{"compound": "cubic LaCu3Rh4O12", "space_group": "Im-3", "method": "r²SCAN", "ρ [g/cm3]": 7.50}